Calculations on rock-salt YN with r2SCAN meta-GGA yield a frequency of the most intense IR-active phonon of 192 1/cm, an integrated intensity of the strongest infrared absorption band of 4442 km/mol, a total infrared intensity of 4442 km/mol and a max. polar LO freq. of 551 1/cm.
Calculations on double perovskite NaNd<sub>2</sub>IrO<sub>6</sub> with r2SCAN meta-GGA yield an rms vibrational amplitude of Na in the a direction at 298 K of 0.091 angstrom, a Na rms displacement from equilibrium along b, ⟨u_b²⟩^(1/2), at 298 K of 0.085 angstrom, an rms displacement of Na along c at 298 K of 0.082 angstrom, an rms vibrational amplitude of Nd in the a direction at 298 K of 0.083 angstrom, a Nd rms displacement from equilibrium along b, ⟨u_b²⟩^(1/2), at 298 K of 0.071 angstrom and an rms displacement of Nd along c at 298 K of 0.079 angstrom.
With r2SCAN meta-GGA, we obtain for monoclinic SrTa<sub>2</sub>O<sub>6</sub> (C2/m) (T/K = 300) a median group velocity of heat-carrying phonons along the direction of highest thermal conductivity of 2.2 km s⁻¹ and a median τ<sub>ph</sub> (heat carriers, highest-κ direction) of 11 ps.
Calculations on tetragonal Ba<sub>2</sub>TaO<sub>4</sub> (I4/mmm) with r2SCAN meta-GGA yield a ħΩ_p of 3.4 eV, an RMS Fermi speed of 0.50 ×10⁶ m/s, a total density of states at E<sub>F</sub> (spin up + spin down) of 0.28 per eV per atom, an electron-phonon coupling strength of 0.37, a transport electron-phonon coupling constant of 0.40 and a phonon energy ħω where cumulative λ<sub>tr</sub>(ω) reaches λ<sub>tr</sub>/2 of 29 meV.